[r²SCAN] Ni_W at the (114)[1-10] symmetric tilt grain boundary in C11b WSi2, substituting on the most compressed W site, one solute atom per 0.82 nm² (remark: not checked against measurements): bulk-to-segregation-site energy difference for the solute, substitutional in bulk WSi2 as reference (negative = exothermic segregation) = -0.08 eV
[r2SCAN ΔSCF on r2SCAN+rVV10 geometries] 0.25 ML O(hcp)/Ru(0001)-(2×2), C atom (in C2H5; bonded to 3 H and C) of reacted ZnEt2 (split into C2H5Zn (on Ru) and C2H5 (on Ru)), coverage 0.57 per nm² (remark: not checked against measurements; other products may be lower): C 1s CLS (reference: C bonded to 3 H and C in gas-phase Et2Zn, work function φ of the adsorbate-free surface added) = -0.78 eV, initial-state part of the C 1s shift (relative to C bonded to 3 H and C in gaseous ZnEt2, after adding the adsorbate-free surface's work function) = 1.90 eV, final-state (screening) part of the C 1s shift (relative to C bonded to 3 H and C in gaseous ZnEt2, after adding the adsorbate-free surface's work function) = -2.68 eV
[GGA-PBEsol] Mg-doped polar orthorhombic Hf0.25Zr0.75O2 (Pca2₁) with Mg on 3.12% of cation sites and charge-compensating vacancies on 1.56% of O sites, stress-free, one quasi-random Zr24Hf7MgO63 cell (remark: not checked against measurements): mean high-frequency relative permittivity = 5.34
[B3LYP-D4/C-PCM with no outer waters] [Cu(NH3)3(H2O)3]3+ cation in aqueous media, octahedral, singlet: maximum harmonic frequency ω_max = 3838 cm-1